| crystal | space group | method | remark | SiS$_{2}$–SiTe$_{2}$ mixing energy (Ibam endmembers as reference) [meV per atom] |
|---|---|---|---|---|
| triclinic Si$_{4}$TeS$_{7}$ | P1 | HSE06+D3(BJ) | doubtful: the cell and its end members may not have kept one structure | 17.65 |